{"compound": "Mg3 O4 Zn1 (310)", "space_group": "Pm-3m", "method": "DFT (r2SCAN)", "γ_surf [J/m2]": 1.48}